Relaxed structures from a DFT study of the reaction Si-H* + InMe3 → Si-InMe2* + CH4 (ligand exchange on a hydrogen-ended surface) on Si(110), with one H on each top Si atom

They can include metastable forms, forms that only their symmetry keeps from distorting, and reference structures, such as a clean host or a free molecule. Many lattices were held, and may come from another functional. Learned potentials proposed many of the starting structures, and made any amorphous part.

A slab (3 C, 33 H, 1 In and 60 Si atoms), relaxed in r2SCAN+rVV10 with the first 24 atoms held:
97
Lattice="11.531 0 0 0 10.8715 0 0 0 27.5" pbc="T T F"
H 0 0.874 6
H 3.844 0.874 6
H 7.687 0.874 6
H 1.922 3.203 6
H 5.766 3.203 6
H 9.609 3.203 6
H 0 6.31 6
H 3.844 6.31 6
H 7.687 6.31 6
H 1.922 8.639 6
H 5.766 8.639 6
H 9.609 8.639 6
Si 0 0 7.214
Si 3.844 0 7.214
Si 7.687 0 7.214
Si 1.922 4.077 7.214
Si 5.766 4.077 7.214
Si 9.609 4.077 7.214
Si 0 5.436 7.214
Si 3.844 5.436 7.214
Si 7.687 5.436 7.214
Si 1.922 9.513 7.214
Si 5.766 9.513 7.214
Si 9.609 9.513 7.214
Si 0.001 1.36 9.127
Si 3.844 1.361 9.126
Si 7.688 1.361 9.124
Si 1.922 2.718 9.128
Si 5.766 2.718 9.126
Si 9.61 2.717 9.126
Si 0 6.795 9.126
Si 3.844 6.798 9.124
Si 7.689 6.796 9.125
Si 1.921 8.153 9.124
Si 5.767 8.154 9.125
Si 9.611 8.154 9.127
Si 0.001 0.002 11.047
Si 3.843 0 11.043
Si 7.687 0 11.038
Si 1.923 4.08 11.044
Si 5.766 4.08 11.041
Si 9.611 4.075 11.044
Si -0.001 5.436 11.043
Si 3.844 5.437 11.039
Si 7.69 5.435 11.04
Si 1.921 9.514 11.039
Si 5.765 9.514 11.043
Si 9.61 9.515 11.045
Si 0.006 1.359 12.968
Si 3.843 1.362 12.96
Si 7.685 1.361 12.951
Si 1.923 2.723 12.962
Si 5.764 2.721 12.958
Si 9.611 2.714 12.962
Si 0 6.795 12.962
Si 3.844 6.794 12.957
Si 7.687 6.793 12.959
Si 1.922 8.152 12.953
Si 5.765 8.151 12.958
Si 9.609 8.154 12.964
Si 7.67 0.005 14.865
Si 1.922 4.09 14.873
Si 5.763 4.085 14.868
Si 9.606 4.083 14.87
Si 3.844 5.431 14.869
Si 7.685 5.425 14.865
Si 11.527 5.426 14.87
Si 1.931 9.51 14.864
Si 5.763 9.518 14.865
Si 9.608 9.556 14.859
Si 0.021 10.866 14.884
Si 3.844 10.862 14.865
H 0.029 0.865 16.098
H 3.845 0.855 16.085
H 7.647 0.895 16.06
H 1.924 3.218 16.088
H 5.763 3.214 16.083
H 9.605 3.213 16.086
H 3.851 6.304 16.083
H 7.681 6.303 16.071
H 11.515 6.303 16.081
H 1.947 8.624 16.065
H 5.766 8.651 16.082
H 9.6 8.654 16.072
H 9.574 0.923 17.611
H 0.561 7.784 17.919
H 7.317 7.87 18.069
H 8.567 6.64 18.37
In 9.736 9.149 18.428
H 0.966 9.457 18.364
C 9.189 0.386 18.481
H 8.108 0.529 18.532
C 0.308 8.614 18.583
C 8.201 7.627 18.663
H 9.644 0.834 19.37
H 0.5 8.287 19.61
H 7.899 7.581 19.714

A slab (3 C, 33 H, 1 In and 60 Si atoms), relaxed in r2SCAN+rVV10 with the first 24 atoms held:
97
Lattice="11.531 0 0 0 10.8715 0 0 0 27.5" pbc="T T F"
H 0 0.874 6
H 3.844 0.874 6
H 7.687 0.874 6
H 1.922 3.203 6
H 5.766 3.203 6
H 9.609 3.203 6
H 0 6.31 6
H 3.844 6.31 6
H 7.687 6.31 6
H 1.922 8.639 6
H 5.766 8.639 6
H 9.609 8.639 6
Si 0 0 7.214
Si 3.844 0 7.214
Si 7.687 0 7.214
Si 1.922 4.077 7.214
Si 5.766 4.077 7.214
Si 9.609 4.077 7.214
Si 0 5.436 7.214
Si 3.844 5.436 7.214
Si 7.687 5.436 7.214
Si 1.922 9.513 7.214
Si 5.766 9.513 7.214
Si 9.609 9.513 7.214
Si -0.001 1.358 9.128
Si 3.844 1.36 9.125
Si 7.689 1.359 9.126
Si 1.921 2.716 9.125
Si 5.767 2.717 9.125
Si 9.609 2.717 9.126
Si -0.001 6.798 9.122
Si 3.844 6.798 9.125
Si 7.689 6.797 9.124
Si 1.921 8.155 9.127
Si 5.767 8.154 9.124
Si 9.61 8.157 9.133
Si 7.691 0.002 11.045
Si 11.527 0 11.048
Si 1.921 4.077 11.04
Si 5.764 4.079 11.042
Si 9.609 4.079 11.041
Si 0 5.435 11.033
Si 3.842 5.437 11.04
Si 7.687 5.435 11.038
Si 1.921 9.516 11.044
Si 5.768 9.515 11.039
Si 3.845 10.87 11.04
Si 9.609 9.509 11.061
Si 0 6.795 12.946
Si 3.843 1.359 12.956
Si 7.688 1.365 12.96
Si 11.525 1.361 12.966
Si 1.921 2.712 12.954
Si 5.765 2.718 12.959
Si 9.608 2.727 12.964
Si 3.844 6.797 12.958
Si 7.688 6.797 12.952
Si 1.92 8.153 12.959
Si 5.766 8.154 12.955
Si 9.61 8.151 12.989
Si 0.019 5.427 14.847
Si 5.77 9.537 14.85
Si 1.93 4.078 14.859
Si 5.765 4.086 14.868
Si 9.616 4.101 14.875
Si 3.845 5.428 14.866
Si 7.684 5.431 14.859
Si 1.907 9.528 14.863
Si 9.598 9.46 14.939
Si 11.497 10.848 14.864
Si 3.836 10.863 14.864
Si 7.71 10.858 14.856
H 0.062 6.32 16.041
H 11.517 0.844 16.083
H 3.84 0.86 16.081
H 7.692 0.854 16.074
H 1.922 3.213 16.079
H 5.767 3.219 16.086
H 9.616 3.231 16.092
H 3.842 6.298 16.083
H 7.664 6.314 16.068
H 1.906 8.656 16.081
H 5.765 8.658 16.061
In 9.577 8.556 17.384
H 9.66 5.809 17.692
H 6.696 7.956 17.979
H 9.625 0.288 18.302
C 10.025 6.643 18.292
H 11.108 6.541 18.405
H 6.944 6.364 18.739
C 9.158 10.25 18.686
H 8.078 10.414 18.722
C 6.56 7.372 18.892
H 5.494 7.329 19.113
H 9.563 6.615 19.281
H 7.088 7.849 19.717
H 9.515 10.055 19.699

A slab (3 C, 33 H, 1 In and 60 Si atoms), relaxed in r2SCAN+rVV10 with the first 24 atoms held:
97
Lattice="11.531 0 0 0 10.8715 0 0 0 27.5" pbc="T T F"
H 0 0.874 6
H 3.844 0.874 6
H 7.687 0.874 6
H 1.922 3.203 6
H 5.766 3.203 6
H 9.609 3.203 6
H 0 6.309 6
H 3.844 6.309 6
H 7.687 6.309 6
H 1.922 8.639 6
H 5.766 8.639 6
H 9.609 8.639 6
Si 0 0 7.214
Si 3.844 0 7.214
Si 7.687 0 7.214
Si 1.922 4.077 7.214
Si 5.766 4.077 7.214
Si 9.609 4.077 7.214
Si 0 5.436 7.214
Si 3.844 5.436 7.214
Si 7.687 5.436 7.214
Si 1.922 9.513 7.214
Si 5.766 9.513 7.214
Si 9.609 9.513 7.214
Si 0 1.36 9.123
Si 3.844 1.361 9.126
Si 7.687 1.36 9.126
Si 1.921 2.718 9.126
Si 5.766 2.718 9.126
Si 9.609 2.718 9.127
Si -0.001 6.795 9.125
Si 3.844 6.795 9.126
Si 7.687 6.795 9.126
Si 1.922 8.152 9.126
Si 5.766 8.153 9.123
Si 9.609 8.153 9.127
Si 0.001 -0.001 11.038
Si 3.844 0.001 11.042
Si 7.686 0 11.044
Si 1.92 4.079 11.042
Si 5.766 4.078 11.045
Si 9.608 4.076 11.045
Si 3.843 5.435 11.042
Si 7.688 5.437 11.044
Si 11.528 5.436 11.042
Si 1.922 9.513 11.042
Si 5.765 9.513 11.038
Si 9.608 9.515 11.045
Si 0.001 1.361 12.95
Si 3.843 1.361 12.96
Si 7.684 1.357 12.964
Si 1.922 2.721 12.96
Si 5.765 2.72 12.965
Si 9.608 2.715 12.963
Si 0 6.794 12.961
Si 3.843 6.792 12.96
Si 7.685 6.796 12.964
Si 1.922 8.151 12.958
Si 5.763 8.153 12.952
Si 9.609 8.153 12.964
Si 0.015 0.004 14.865
Si 1.922 4.086 14.871
Si 5.765 4.088 14.875
Si 9.611 4.083 14.872
Si 0 5.426 14.868
Si 3.843 5.429 14.872
Si 7.691 5.426 14.872
Si 1.922 9.517 14.867
Si 5.753 9.511 14.862
Si 9.61 9.553 14.858
Si 3.84 10.862 14.866
Si 7.667 10.864 14.879
H 0.03 0.9 16.056
H 3.843 0.858 16.084
H 7.657 0.87 16.088
H 1.921 3.212 16.083
H 5.766 3.214 16.086
H 9.611 3.21 16.086
H 3.842 6.303 16.084
H 7.7 6.303 16.083
H 11.529 6.307 16.073
H 1.918 8.647 16.082
H 5.737 8.624 16.061
H 9.619 8.65 16.071
H 9.589 0.91 17.672
H 7.073 7.78 17.968
H 0.308 7.742 18.107
H 6.716 9.494 18.277
H 11.129 0.471 18.441
H 10.544 6.567 18.438
In 9.46 9.115 18.428
C 10.047 0.34 18.484
C 7.341 8.649 18.572
C 10.943 7.549 18.701
H 9.683 0.761 19.426
H 7.117 8.409 19.617
H 11.238 7.526 19.755

A slab (3 C, 33 H, 1 In and 60 Si atoms), relaxed in r2SCAN+rVV10 with the first 24 atoms held:
97
Lattice="11.531 0 0 0 10.8715 0 0 0 27.5" pbc="T T F"
H 0 0.874 6
H 3.844 0.874 6
H 7.687 0.874 6
H 1.922 3.203 6
H 5.766 3.203 6
H 9.609 3.203 6
H 0 6.31 6
H 3.844 6.31 6
H 7.687 6.31 6
H 1.922 8.639 6
H 5.766 8.639 6
H 9.609 8.639 6
Si 0 0 7.214
Si 3.844 0 7.214
Si 7.687 0 7.214
Si 1.922 4.077 7.214
Si 5.766 4.077 7.214
Si 9.609 4.077 7.214
Si 0 5.436 7.214
Si 3.844 5.436 7.214
Si 7.687 5.436 7.214
Si 1.922 9.513 7.214
Si 5.766 9.513 7.214
Si 9.609 9.513 7.214
Si 0 1.36 9.127
Si 3.843 1.361 9.125
Si 7.687 1.361 9.125
Si 1.922 2.718 9.127
Si 5.765 2.717 9.125
Si 9.61 2.718 9.128
Si 0.001 6.795 9.126
Si 3.843 6.794 9.128
Si 7.687 6.796 9.124
Si 1.922 8.153 9.126
Si 5.765 8.153 9.125
Si 9.61 8.152 9.124
Si 0 0.003 11.046
Si 3.844 0.002 11.043
Si 7.688 0.002 11.041
Si 1.921 4.074 11.047
Si 5.766 4.075 11.044
Si 9.61 4.074 11.048
Si 0 5.434 11.043
Si 3.844 5.434 11.046
Si 7.688 5.432 11.036
Si 1.922 9.516 11.04
Si 5.765 9.516 11.041
Si 9.61 9.517 11.037
Si 7.684 6.793 12.948
Si 9.608 8.147 12.946
Si 3.845 1.359 12.964
Si 7.69 1.356 12.963
Si 11.527 1.355 12.972
Si 1.92 2.715 12.967
Si 5.767 2.717 12.965
Si 9.609 2.723 12.975
Si 0.004 6.796 12.958
Si 3.844 6.796 12.961
Si 1.923 8.156 12.954
Si 5.766 8.156 12.957
Si 9.606 9.525 14.846
Si 1.921 4.089 14.873
Si 5.766 4.089 14.87
Si 9.606 4.101 14.884
Si 0.004 5.437 14.872
Si 3.844 5.429 14.871
Si 7.681 5.44 14.862
Si 1.929 9.512 14.87
Si 5.762 9.515 14.871
Si 0.006 10.852 14.884
Si 3.844 10.862 14.872
Si 7.68 10.862 14.877
H 7.659 6.344 16.05
H 9.602 8.592 16.035
H 3.843 0.86 16.087
H 7.691 0.878 16.075
H 11.52 0.857 16.094
H 1.919 3.22 16.089
H 5.772 3.221 16.087
H 9.605 3.23 16.098
H 0.02 6.325 16.075
H 3.844 6.3 16.086
H 1.944 8.624 16.068
H 5.758 8.633 16.077
H 9.648 5.741 17.67
H 7.17 9.624 17.96
H 0.342 9.953 18.008
H 0.836 8.256 18.206
H 8.361 0.006 18.382
In 9.609 8.402 18.414
H 8.103 6.063 18.487
C 9.174 6.269 18.501
C 0.155 9.03 18.562
C 8.015 9.867 18.609
H 9.596 5.87 19.429
H 0.383 9.225 19.615
H 7.652 9.855 19.642

A slab (2 C, 29 H, 1 In and 60 Si atoms), relaxed in r2SCAN+rVV10 with the first 24 atoms held:
92
Lattice="11.531 0 0 0 10.8715 0 0 0 27.5" pbc="T T F"
H 0 0.874 6
H 3.844 0.874 6
H 7.687 0.874 6
H 1.922 3.203 6
H 5.766 3.203 6
H 9.609 3.203 6
H 0 6.309 6
H 3.844 6.309 6
H 7.687 6.309 6
H 1.922 8.639 6
H 5.766 8.639 6
H 9.609 8.639 6
Si 0 0 7.214
Si 3.844 0 7.214
Si 7.687 0 7.214
Si 1.922 4.077 7.214
Si 5.766 4.077 7.214
Si 9.609 4.077 7.214
Si 0 5.436 7.214
Si 3.844 5.436 7.214
Si 7.687 5.436 7.214
Si 1.922 9.513 7.214
Si 5.766 9.513 7.214
Si 9.609 9.513 7.214
Si -0.001 1.357 9.129
Si 3.844 1.361 9.124
Si 7.688 1.36 9.125
Si 1.921 2.715 9.125
Si 5.767 2.718 9.127
Si 9.61 2.716 9.126
Si -0.001 6.799 9.12
Si 3.841 6.795 9.126
Si 7.689 6.796 9.125
Si 1.922 8.156 9.127
Si 5.766 8.151 9.121
Si 9.609 8.157 9.132
Si 3.849 0.003 11.041
Si 7.689 0.005 11.043
Si 1.916 4.071 11.044
Si 5.762 4.08 11.045
Si 9.611 4.074 11.044
Si 3.838 5.432 11.041
Si 7.688 5.432 11.04
Si 11.529 5.435 11.028
Si 1.924 9.519 11.044
Si 5.769 9.516 11.031
Si 11.528 0 11.051
Si 9.608 9.513 11.055
Si 7.691 6.808 12.946
Si 11.529 6.799 12.934
Si 5.761 8.156 12.943
Si 11.521 1.338 12.987
Si 3.847 1.363 12.961
Si 7.682 1.366 12.962
Si 1.916 2.7 12.958
Si 5.768 2.731 12.97
Si 9.61 2.716 12.965
Si 3.843 6.796 12.954
Si 1.921 8.153 12.956
Si 9.61 8.162 12.983
Si 0.03 5.428 14.829
Si 5.758 9.526 14.841
Si 7.698 10.847 14.848
Si 1.937 4.075 14.855
Si 5.773 4.105 14.885
Si 9.631 4.098 14.869
Si 3.845 5.436 14.868
Si 7.707 5.438 14.85
Si 1.91 9.513 14.871
Si 11.491 10.817 14.892
Si 3.832 10.859 14.862
Si 9.578 9.447 14.953
H 0.066 6.325 16.016
H 5.74 8.622 16.029
H 7.676 0.842 16.069
H 11.515 0.825 16.103
H 3.844 0.854 16.081
H 1.921 3.22 16.081
H 5.785 3.239 16.103
H 9.621 3.243 16.095
H 3.825 6.306 16.084
H 7.734 6.337 16.075
H 1.936 8.632 16.08
In 9.122 8.153 17.187
H 10.258 5.791 18.031
H 6.979 9.771 17.952
H 11.477 7.068 18.162
C 10.423 6.832 18.317
H 6.599 8.069 18.276
C 7.385 8.827 18.317
H 10.173 6.949 19.374
H 7.695 8.944 19.359

A slab (2 C, 29 H, 1 In and 60 Si atoms), relaxed in r2SCAN+rVV10 with the first 24 atoms held:
92
Lattice="11.531 0 0 0 10.8715 0 0 0 27.5" pbc="T T F"
H 0 0.874 6
H 3.844 0.874 6
H 7.687 0.874 6
H 1.922 3.203 6
H 5.766 3.203 6
H 9.609 3.203 6
H 0 6.309 6
H 3.844 6.309 6
H 7.687 6.309 6
H 1.922 8.639 6
H 5.766 8.639 6
H 9.609 8.639 6
Si 0 0 7.214
Si 3.844 0 7.214
Si 7.687 0 7.214
Si 1.922 4.077 7.214
Si 5.766 4.077 7.214
Si 9.609 4.077 7.214
Si 0 5.436 7.214
Si 3.844 5.436 7.214
Si 7.687 5.436 7.214
Si 1.922 9.513 7.214
Si 5.766 9.513 7.214
Si 9.609 9.513 7.214
Si -0.001 1.357 9.129
Si 3.844 1.361 9.125
Si 7.688 1.359 9.125
Si 1.92 2.716 9.126
Si 5.767 2.718 9.127
Si 9.61 2.716 9.125
Si -0.001 6.798 9.121
Si 3.842 6.796 9.125
Si 7.689 6.796 9.125
Si 1.922 8.156 9.127
Si 5.766 8.151 9.121
Si 9.609 8.157 9.133
Si 3.848 0.003 11.042
Si 7.688 0.003 11.044
Si 11.529 -0.001 11.05
Si 1.917 4.073 11.043
Si 5.763 4.081 11.044
Si 9.61 4.075 11.041
Si 3.839 5.433 11.041
Si 7.688 5.433 11.041
Si 11.529 5.436 11.032
Si 1.924 9.518 11.044
Si 5.768 9.515 11.032
Si 9.609 9.512 11.058
Si 11.529 6.799 12.941
Si 5.762 8.155 12.946
Si 11.525 1.343 12.98
Si 3.847 1.365 12.96
Si 7.681 1.364 12.962
Si 1.917 2.707 12.958
Si 5.768 2.731 12.97
Si 9.61 2.71 12.956
Si 3.843 6.796 12.955
Si 7.691 6.805 12.95
Si 1.921 8.153 12.957
Si 9.61 8.16 12.987
Si 0.019 5.422 14.834
Si 5.758 9.526 14.844
Si 1.935 4.079 14.86
Si 5.774 4.104 14.884
Si 9.627 4.085 14.859
Si 3.846 5.436 14.87
Si 7.71 5.434 14.854
Si 1.91 9.517 14.868
Si 7.698 10.848 14.851
Si 11.495 10.826 14.884
Si 3.833 10.862 14.861
Si 9.583 9.456 14.95
H 0.028 6.308 16.032
H 5.737 8.629 16.036
H 7.674 0.842 16.073
H 11.52 0.83 16.097
H 3.84 0.859 16.077
H 1.922 3.219 16.082
H 5.782 3.233 16.099
H 9.62 3.23 16.085
H 3.83 6.308 16.085
H 7.761 6.329 16.075
H 1.932 8.636 16.078
In 9.241 8.225 17.237
H 6.999 9.652 18.041
H 0.232 7.445 18.086
H 6.663 7.918 18.16
H 10.627 6.1 18.293
C 7.417 8.688 18.333
C 10.752 7.18 18.396
H 10.606 7.444 19.446
H 7.658 8.705 19.399

A slab (2 C, 29 H, 1 In and 60 Si atoms), relaxed in r2SCAN+rVV10 with the first 24 atoms held:
92
Lattice="11.531 0 0 0 10.8715 0 0 0 27.5" pbc="T T F"
H 0 0.874 6
H 3.844 0.874 6
H 7.687 0.874 6
H 1.922 3.203 6
H 5.766 3.203 6
H 9.609 3.203 6
H 0 6.309 6
H 3.844 6.309 6
H 7.687 6.309 6
H 1.922 8.639 6
H 5.766 8.639 6
H 9.609 8.639 6
Si 0 0 7.214
Si 3.844 0 7.214
Si 7.687 0 7.214
Si 1.922 4.077 7.214
Si 5.766 4.077 7.214
Si 9.609 4.077 7.214
Si 0 5.436 7.214
Si 3.844 5.436 7.214
Si 7.687 5.436 7.214
Si 1.922 9.513 7.214
Si 5.766 9.513 7.214
Si 9.609 9.513 7.214
Si -0.001 1.358 9.126
Si 3.843 1.36 9.126
Si 7.687 1.358 9.126
Si 1.92 2.717 9.127
Si 5.766 2.717 9.126
Si 9.609 2.716 9.124
Si -0.001 6.798 9.124
Si 3.843 6.797 9.124
Si 7.688 6.798 9.124
Si 1.922 8.154 9.125
Si 5.765 8.153 9.123
Si 9.609 8.157 9.133
Si 3.844 0 11.042
Si 1.921 4.081 11.042
Si 5.764 4.081 11.042
Si 9.608 4.079 11.038
Si 3.842 5.438 11.04
Si 7.687 5.437 11.039
Si 11.529 5.438 11.039
Si 1.921 9.513 11.041
Si 5.765 9.512 11.04
Si 0 10.87 11.044
Si 7.686 10.87 11.042
Si 9.609 9.51 11.059
Si 9.608 2.706 12.944
Si 0.004 1.359 12.96
Si 3.842 1.364 12.958
Si 7.681 1.36 12.957
Si 1.921 2.722 12.958
Si 5.764 2.723 12.96
Si 3.843 6.796 12.958
Si 7.689 6.798 12.956
Si 11.526 6.799 12.955
Si 1.921 8.154 12.958
Si 5.764 8.153 12.958
Si 9.607 8.158 12.99
Si 9.609 4.066 14.849
Si 11.524 5.414 14.847
Si 1.925 4.087 14.87
Si 5.762 4.088 14.872
Si 3.843 5.434 14.871
Si 7.695 5.415 14.851
Si 1.914 9.526 14.862
Si 5.767 9.529 14.857
Si 9.604 9.483 14.933
Si 11.509 10.85 14.857
Si 3.84 10.864 14.862
Si 7.702 10.854 14.854
H 11.526 0.848 16.076
H 3.843 0.86 16.08
H 7.684 0.851 16.073
H 1.919 3.217 16.086
H 5.768 3.217 16.088
H 9.61 3.206 16.072
H 3.845 6.306 16.086
H 7.731 6.282 16.073
H 11.491 6.283 16.067
H 1.924 8.648 16.072
H 5.755 8.653 16.067
In 9.587 8.411 17.307
H 6.972 7.656 17.85
H 0.578 7.478 17.96
C 7.725 8.212 18.407
C 11.447 8.216 18.412
H 0.434 9.179 18.409
H 7.333 9.215 18.6
H 7.912 7.719 19.363
H 11.232 7.929 19.443

A slab (2 C, 29 H, 1 In and 60 Si atoms), relaxed in r2SCAN+rVV10 with the first 24 atoms held:
92
Lattice="11.531 0 0 0 10.8715 0 0 0 27.5" pbc="T T F"
H 0 0.874 6
H 3.844 0.874 6
H 7.687 0.874 6
H 1.922 3.203 6
H 5.766 3.203 6
H 9.609 3.203 6
H 0 6.31 6
H 3.844 6.31 6
H 7.687 6.31 6
H 1.922 8.639 6
H 5.766 8.639 6
H 9.609 8.639 6
Si 0 0 7.214
Si 3.844 0 7.214
Si 7.687 0 7.214
Si 1.922 4.077 7.214
Si 5.766 4.077 7.214
Si 9.609 4.077 7.214
Si 0 5.436 7.214
Si 3.844 5.436 7.214
Si 7.687 5.436 7.214
Si 1.922 9.513 7.214
Si 5.766 9.513 7.214
Si 9.609 9.513 7.214
Si 0 1.357 9.13
Si 3.844 1.361 9.125
Si 7.688 1.36 9.125
Si 1.921 2.715 9.125
Si 5.766 2.718 9.127
Si 9.61 2.716 9.127
Si 0 6.799 9.12
Si 3.841 6.796 9.127
Si 7.689 6.796 9.125
Si 1.922 8.157 9.128
Si 5.766 8.151 9.122
Si 9.609 8.157 9.131
Si 3.849 0.002 11.041
Si 7.69 0.005 11.043
Si 1.916 4.07 11.045
Si 5.762 4.08 11.044
Si 9.612 4.074 11.045
Si -0.001 5.435 11.028
Si 3.838 5.431 11.042
Si 7.688 5.431 11.04
Si 1.924 9.519 11.045
Si 5.769 9.516 11.032
Si 11.528 0.001 11.052
Si 9.609 9.512 11.055
Si 7.691 6.808 12.945
Si 11.53 6.799 12.933
Si 5.762 8.156 12.945
Si 11.52 1.337 12.99
Si 3.848 1.36 12.961
Si 7.685 1.365 12.962
Si 1.916 2.698 12.959
Si 5.769 2.728 12.968
Si 9.611 2.719 12.97
Si 3.843 6.796 12.955
Si 1.921 8.153 12.957
Si 9.611 8.162 12.984
Si 0.035 5.432 14.83
Si 7.703 5.439 14.849
Si 5.761 9.526 14.845
Si 7.702 10.846 14.849
Si 1.938 4.073 14.855
Si 5.773 4.102 14.882
Si 9.632 4.105 14.875
Si 3.846 5.434 14.868
Si 1.91 9.511 14.873
Si 11.49 10.813 14.895
Si 3.833 10.857 14.864
Si 9.578 9.44 14.959
H 0.084 6.334 16.013
H 5.75 8.624 16.035
H 7.68 0.845 16.066
H 11.514 0.82 16.106
H 3.842 0.854 16.081
H 1.922 3.22 16.082
H 5.787 3.236 16.1
H 9.622 3.248 16.1
H 3.828 6.302 16.085
H 7.71 6.339 16.073
H 1.936 8.63 16.081
In 9.095 8.131 17.185
H 10.155 5.682 17.876
H 7.043 9.866 17.946
H 11.361 6.93 18.22
C 10.298 6.688 18.275
C 7.429 8.926 18.342
H 6.616 8.196 18.369
H 9.973 6.705 19.318
H 7.781 9.082 19.366

A slab (2 C, 29 H, 1 In and 60 Si atoms), relaxed in r2SCAN+rVV10 with the first 24 atoms held:
92
Lattice="11.531 0 0 0 10.8715 0 0 0 27.5" pbc="T T F"
H 0 0.874 6
H 3.844 0.874 6
H 7.687 0.874 6
H 1.922 3.203 6
H 5.766 3.203 6
H 9.609 3.203 6
H 0 6.31 6
H 3.844 6.31 6
H 7.687 6.31 6
H 1.922 8.639 6
H 5.766 8.639 6
H 9.609 8.639 6
Si 0 0 7.214
Si 3.844 0 7.214
Si 7.687 0 7.214
Si 1.922 4.077 7.214
Si 5.766 4.077 7.214
Si 9.609 4.077 7.214
Si 0 5.436 7.214
Si 3.844 5.436 7.214
Si 7.687 5.436 7.214
Si 1.922 9.513 7.214
Si 5.766 9.513 7.214
Si 9.609 9.513 7.214
Si -0.001 1.357 9.13
Si 3.844 1.361 9.124
Si 7.688 1.36 9.124
Si 1.921 2.715 9.125
Si 5.766 2.718 9.126
Si 9.61 2.717 9.127
Si -0.001 6.798 9.121
Si 3.842 6.796 9.126
Si 7.689 6.796 9.125
Si 1.921 8.156 9.127
Si 5.766 8.152 9.123
Si 9.609 8.157 9.131
Si 3.848 0.002 11.04
Si 7.691 0.005 11.042
Si 1.917 4.07 11.044
Si 5.763 4.079 11.043
Si 9.611 4.076 11.045
Si -0.001 5.434 11.03
Si 3.839 5.432 11.041
Si 7.688 5.432 11.039
Si 1.922 9.52 11.043
Si 5.769 9.517 11.034
Si 11.526 0.002 11.053
Si 9.609 9.511 11.056
Si 0 6.799 12.936
Si 7.691 6.805 12.946
Si 5.763 8.155 12.947
Si 11.519 1.344 12.988
Si 3.847 1.358 12.96
Si 7.686 1.365 12.96
Si 1.917 2.699 12.958
Si 5.768 2.724 12.965
Si 9.609 2.725 12.972
Si 3.843 6.797 12.953
Si 1.922 8.154 12.955
Si 9.612 8.16 12.984
Si 0.032 5.434 14.836
Si 5.767 9.529 14.846
Si 7.706 10.852 14.849
Si 1.934 4.074 14.854
Si 5.77 4.098 14.875
Si 9.626 4.112 14.878
Si 3.844 5.432 14.863
Si 7.694 5.443 14.854
Si 1.911 9.516 14.869
Si 11.492 10.821 14.891
Si 3.836 10.858 14.865
Si 9.583 9.445 14.952
H 0.088 6.333 16.023
H 5.763 8.63 16.042
H 11.515 0.822 16.107
H 3.843 0.856 16.081
H 7.683 0.854 16.062
H 1.922 3.218 16.079
H 5.78 3.233 16.094
H 9.621 3.252 16.101
H 3.83 6.3 16.08
H 7.686 6.347 16.069
H 1.928 8.634 16.078
In 9.156 8.26 17.254
H 9.999 5.667 17.719
H 6.772 9.438 18.039
C 10.128 6.604 18.262
H 11.198 6.8 18.36
C 7.779 9.445 18.459
H 8.125 10.482 18.483
H 9.686 6.509 19.257
H 7.743 9.053 19.477
